Simulation summary

Task: estimate the rSCAN result for K2SrPbGe2O7 (P3).
Answer: calculated band gap 3.73 eV

Q: What does PBEsol give for Cu_Mg in ordered CaMg0.5Zn1.5 (P6_3/mmc) (sublattice concentration 1/6)?
A: The density of states within about 0.4 eV of the Fermi level is 0.540 states/eV per atom.

Task: estimate the LDA result for a (001)-oriented KAsF6 surface (C2/m) (film thickness 4.2 Å) (remark: doubtful: it includes the strain energy of another functional's geometry).
Answer: surface energy 0.10 J/m2

Q: What does PBEsol give for Sn_In in hafnium indium sulfide (Hf6In2S) (Fm-3m) (sublattice concentration 1/8) (remark: doubtful)?
A: The substitution energy is -0.14 eV.

Q: What does PBEsol give for rubidium manganese vanadium chloride (RbMnVCl6) (P312)?
A: The formation energy is -1.40 eV/atom.

Q: What does r²SCAN give for Pb_Sn in SrSn2 intermetallic (P-3m1) (sublattice concentration 1/18)?
A: The lattice constant a is 4.593 Å, the lattice constant c is 5.452 Å, the mean distance from the doped site to its 3 nearest neighbours is 2.983 Å and the change in volume per atom is 0.284 %.

Q: What does r²SCAN give for a sheet of WSnS4 (Cm) (2 layers)?
A: The work function is 6.03 eV.

Q: What does SevenNet-0 (machine-learned potential) give for F_i^× in cadmium zirconium fluoride (CdZrF6) (Fm-3m) (32-atom cell, chemical potentials of the pure elements)?
A: The formation energy is 0.77 eV.

Task: estimate the PBEsol+SOC result for Br_O in pyrite-type MgO2 (sublattice concentration 1/32).
Answer: net spin moment of the cell 0.998 μB, largest spin moment on one atom 0.471 μB and largest orbital moment on one atom, in size 0.000 μB

Task: estimate the PBEsol result for the (100) surface of BaGa (I4/mmm) (14.6 Å film).
Answer: surface energy 0.69 J/m2

Task: estimate the HSE06 result for the (11-20) surface plane of Ti6Ta2Mo intermetallic (P-3) (film thickness 15.7 Å).
Answer: work function 3.45 eV

Q: What does r²SCAN give for V_In^× in Pd5CuIn2 intermetallic (Pbam) (simulation box of 32 atoms)?
A: The density of states within about 0.4 eV of the Fermi level is 0.476 states/eV per atom.